Calculated properties

crystal; space group; case; method; result
monoclinic Ta4Nb4AsP7; Cm, no. 8; hafnium-for-tantalum substitution (site 2 of 4), 1 in 8; DFT-PBEsol; density of states within about 0.4 eV of the Fermi level 0.324 states/eV per atom
KNa2VO4; -; (100)-oriented film, about 14 Å thick (on the ordered crystal's own axes), with Se for the outermost O; DFT-HSE06; electron affinity 4.05 eV
Hg2CuTi-type Mn2CoGe; -; zinc-for-cobalt substitution, 25% Zn; PBEsol+DMFT; "largest lasting moment of a d shell in the paramagnet 2.798 μB; largest instantaneous moment of a d shell 3.115 μB"
Y2Au3Al4Sn; C222; Hg substituting for Al (site 1 of 3), 1 in 12; PET-OMAD-S (machine-learned potential); substitution energy 1.07 eV